Relaxed structures from a DFT study of the reaction Te(C2H5)2(g) → TeC2H5* + C2H5* (dissociative adsorption; TeC2H5 goes to the In atom and C2H5 to the As atom) at two bonded surface atoms (bare In and bare As) on clean InAs(110)

They can include metastable forms and reference structures, such as a clean host or a free molecule. Learned potentials proposed many of the starting structures, and made any amorphous part.

A slab (As30C4H22In30Te), relaxed in r2SCAN+rVV10 with the first 24 atoms held:
87
Lattice="12.9031 0 0 0 12.1652 0 0 0 27.5" pbc="T T F"
H 0 1.01 6
H 4.301 1.01 6
H 8.602 1.01 6
H 0 7.093 6
H 4.301 7.093 6
H 8.602 7.093 6
H 2.151 3.679 6.18
H 6.452 3.679 6.18
H 10.753 3.679 6.18
H 2.151 9.761 6.18
H 6.452 9.761 6.18
H 10.753 9.761 6.18
In 0 0 7.429
In 4.301 0 7.429
In 8.602 0 7.429
As 2.151 4.562 7.429
As 6.452 4.562 7.429
As 10.753 4.562 7.429
In 0 6.083 7.429
In 4.301 6.083 7.429
In 8.602 6.083 7.429
As 2.151 10.645 7.429
As 6.452 10.645 7.429
As 10.753 10.645 7.429
In 2.147 2.95 9.537
In 6.455 2.95 9.538
In 10.752 2.956 9.54
In 2.151 9.031 9.534
In 6.45 9.03 9.533
In 10.753 9.035 9.541
As 4.301 1.431 9.603
As 8.606 1.428 9.605
As 12.899 1.428 9.603
As 4.301 7.508 9.599
As 8.603 7.509 9.609
As 12.902 7.508 9.609
As 2.148 4.427 11.728
As 6.454 4.427 11.73
As 10.752 4.432 11.737
In 0.001 5.966 11.723
In 4.301 5.95 11.698
In 8.601 5.966 11.723
As 2.146 10.523 11.72
As 6.455 10.522 11.719
As 10.753 10.516 11.737
In 4.301 12.052 11.712
In 8.604 12.056 11.719
In 12.901 12.057 11.718
As 4.299 7.496 13.807
As 0.018 1.447 13.86
As 4.303 1.43 13.863
As 8.581 1.442 13.863
As 0.006 7.505 13.878
As 8.596 7.508 13.874
In 2.167 9.031 13.929
In 6.432 9.028 13.926
In 10.749 2.947 13.959
In 2.177 2.99 13.979
In 6.428 2.993 13.983
In 10.753 9.026 13.956
In 8.619 11.618 15.535
In 12.892 11.625 15.535
In 0.006 5.515 15.568
In 8.594 5.524 15.57
In 4.301 11.618 15.551
In 4.296 5.78 15.782
As 10.75 4.24 16.282
As 2.176 4.272 16.283
As 6.422 4.283 16.281
As 2.143 10.332 16.255
As 6.459 10.332 16.251
As 10.755 10.325 16.28
H 1.172 7.295 17.701
H 7.44 7.323 17.683
Te 4.308 7.762 18.036
C 1.365 7.336 18.777
C 7.259 7.367 18.761
H 2.793 5.696 18.864
H 5.85 5.713 18.861
C 2.722 6.753 19.123
C 5.911 6.77 19.118
H 1.283 8.382 19.075
H 7.333 8.414 19.052
H 0.578 6.77 19.281
H 8.057 6.811 19.258
H 2.967 6.884 20.177
H 5.671 6.902 20.173

A slab (As30C4H22In30Te), relaxed in r2SCAN+rVV10 with the first 24 atoms held:
87
Lattice="12.9031 0 0 0 12.1652 0 0 0 27.5" pbc="T T F"
H 0 1.01 6
H 4.301 1.01 6
H 8.602 1.01 6
H 0 7.093 6
H 4.301 7.093 6
H 8.602 7.093 6
H 2.151 3.679 6.18
H 6.452 3.679 6.18
H 10.753 3.679 6.18
H 2.151 9.761 6.18
H 6.452 9.761 6.18
H 10.753 9.761 6.18
In 0 0 7.429
In 4.301 0 7.429
In 8.602 0 7.429
As 2.151 4.562 7.429
As 6.452 4.562 7.429
As 10.753 4.562 7.429
In 0 6.083 7.429
In 4.301 6.083 7.429
In 8.602 6.083 7.429
As 2.151 10.645 7.429
As 6.452 10.645 7.429
As 10.753 10.645 7.429
In 2.146 2.952 9.54
In 6.454 2.95 9.535
In 10.753 2.956 9.541
In 2.152 9.03 9.534
In 6.449 9.03 9.533
In 10.754 9.034 9.538
As 4.3 1.431 9.602
As 8.606 1.429 9.602
As 12.9 1.427 9.606
As 0 7.509 9.607
As 4.3 7.507 9.601
As 8.603 7.509 9.61
As 2.144 4.43 11.734
As 6.451 4.431 11.724
As 10.75 4.433 11.737
In 4.297 5.954 11.705
In 8.599 5.968 11.726
In 12.901 5.967 11.72
As 2.148 10.515 11.725
As 6.455 10.526 11.715
As 10.759 10.514 11.734
In 0.005 12.057 11.724
In 4.296 12.051 11.71
In 8.612 12.05 11.71
As 8.592 1.439 13.848
As 4.302 7.491 13.824
As 0.025 1.446 13.868
As 4.29 1.436 13.855
As 0.002 7.513 13.868
As 8.589 7.504 13.884
In 2.168 9.028 13.941
In 6.427 9.034 13.92
In 10.76 2.947 13.96
In 2.173 3.008 13.996
In 6.433 2.974 13.957
In 10.744 9.027 13.954
In 4.266 11.631 15.546
In 8.607 11.628 15.532
In 12.889 11.621 15.541
In 0.024 5.541 15.572
In 8.608 5.501 15.562
In 4.347 5.758 15.787
As 6.434 10.355 16.236
As 6.451 4.229 16.264
As 10.775 4.244 16.282
As 2.193 4.301 16.302
As 2.131 10.322 16.271
As 10.741 10.329 16.275
H 7.204 7.567 17.467
Te 4.627 7.676 18.061
C 6.73 7.305 18.416
H 6.812 6.228 18.567
H 1.914 6.138 18.827
H 4.254 5.221 19.114
H 7.191 9.191 19.363
C 3.968 6.195 19.513
C 7.279 8.123 19.565
C 2.474 6.307 19.748
H 8.339 7.894 19.707
H 2.201 7.288 20.14
H 4.547 6.396 20.414
H 2.151 5.551 20.467
H 6.763 7.906 20.503

A slab (As30C4H22In30Te), relaxed in r2SCAN+rVV10 with the first 24 atoms held:
87
Lattice="12.9031 0 0 0 12.1652 0 0 0 27.5" pbc="T T F"
H 0 1.01 6
H 4.301 1.01 6
H 8.602 1.01 6
H 0 7.093 6
H 4.301 7.093 6
H 8.602 7.093 6
H 2.151 3.679 6.18
H 6.452 3.679 6.18
H 10.753 3.679 6.18
H 2.151 9.761 6.18
H 6.452 9.761 6.18
H 10.753 9.761 6.18
In 0 0 7.429
In 4.301 0 7.429
In 8.602 0 7.429
As 2.151 4.562 7.429
As 6.452 4.562 7.429
As 10.753 4.562 7.429
In 0 6.083 7.429
In 4.301 6.083 7.429
In 8.602 6.083 7.429
As 2.151 10.645 7.429
As 6.452 10.645 7.429
As 10.753 10.645 7.429
In 6.455 2.95 9.535
In 2.146 2.952 9.541
In 10.753 2.956 9.54
In 2.153 9.03 9.535
In 6.449 9.03 9.533
In 10.755 9.034 9.539
As 4.3 1.432 9.602
As 8.606 1.429 9.602
As 12.9 1.427 9.606
As 0 7.509 9.607
As 4.301 7.506 9.602
As 8.604 7.51 9.609
As 2.144 4.431 11.735
As 6.453 4.431 11.723
As 10.751 4.432 11.736
In 4.298 5.953 11.706
In 8.6 5.968 11.724
In 12.901 5.968 11.721
As 2.151 10.515 11.725
As 6.456 10.526 11.716
As 10.761 10.514 11.734
In 8.613 12.049 11.71
In 0.007 12.056 11.723
In 4.297 12.053 11.71
As 8.596 1.435 13.85
As 4.304 7.492 13.825
As 0.028 1.443 13.869
As 4.292 1.442 13.852
As 0.004 7.514 13.869
As 8.592 7.504 13.882
In 2.169 9.03 13.943
In 6.429 9.033 13.921
In 10.764 2.945 13.958
In 2.172 3.01 13.997
In 6.44 2.971 13.954
In 10.747 9.028 13.955
In 4.264 11.636 15.54
In 8.602 11.625 15.536
In 12.887 11.62 15.545
In 0.031 5.543 15.573
In 8.618 5.5 15.556
In 4.356 5.749 15.777
As 6.425 10.354 16.235
As 6.462 4.228 16.26
As 10.782 4.242 16.278
As 2.198 4.302 16.303
As 2.134 10.325 16.27
As 10.738 10.328 16.279
H 7.18 7.517 17.426
Te 4.624 7.575 18.131
C 6.761 7.337 18.418
H 6.895 6.284 18.671
H 4.616 5.044 19.015
H 7.182 9.326 19.147
H 3.034 5.777 19.279
C 4.105 5.913 19.433
C 7.337 8.289 19.446
H 8.415 8.126 19.535
H 6.891 8.147 20.431
C 4.457 6.15 20.887
H 5.532 6.27 21.027
H 3.964 7.039 21.282
H 4.144 5.294 21.491
